DFT results

Calculations on neutral interstitial nitrogen (N$_{\mathrm{i}}$) in rhombohedral Sc$_{8}$CN$_{3}$S$_{3}$ [R$\bar{3}$m] (30-atom cell, from the pure elements) with r2SCAN+D3(BJ) (remark: doubtful: it includes the strain energy of another functional's geometry) yield a formation energy of -3.3 eV.